DFT results

| Compound | Symmetry | Theory | Remark | Formation energy per atom [eV/atom] |
|---|---|---|---|---|
| Zn₈RhMg₃ | R3m, no. 160 | PET-MAD-S 1.6 (machine-learned potential) | - | -0.2 |
| ζ-Ti₄N₃ | - | r²SCAN | - | -1.8 |
| Cu4MnNiGe2S8 | Amm2 | GGA-PBEsol | - | -0.4 |
| Ta₂PdS₄TeSe | Cm, no. 8 | MACE-MPA-0 (machine-learned potential) | doubtful: it includes the strain energy of another functional's geometry | -0.7 |
| ordered Cs₂AuCuTe₀.₅SeS₀.₅ | P1, no. 1 | PET-OMAD-S (machine-learned potential) | - | -0.7 |
| RbAgHgTe2 | C2/m | GGA-PBEsol | - | -0.4 |
| SnV₃Ge₅ | C2, no. 5 | r²SCAN | - | 0.0 |
| Ni₄Zr₃Si₄ | Immm, no. 71 | BEEF-vdW | doubtful: it includes the strain energy of another functional's geometry | -0.9 |